{"compound": "Ca5Al2As6", "space_group": "Pbam", "method": "DFT (r2SCAN)", "energy above the ground-state hull [meV per atom]": 2, "cohesive energy per atom [eV atom⁻¹]": 3.87, "mass per unit volume [g/cm3]": 3.76}
{"compound": "Rb7O2I3", "space_group": "Cmmm", "method": "r2SCAN+rVV10", "energy above the ground-state hull [meV per atom]": 9, "cohesive energy per atom [eV atom⁻¹]": 2.77, "mass per unit volume [g/cm3]": 3.98, "DFT+SOC formation energy [eV atom⁻¹]": -1.439}